Computed values

With r²SCAN, we obtain for AlCuGe₂La (space group No. 119) a volume of 19 Å³/atom.
Calculations on Ag3RuO3F3 (space group R3) with r²SCAN yield a site moments (Ru) of 0.96 μB and a site moments (O) of 0.15 μB.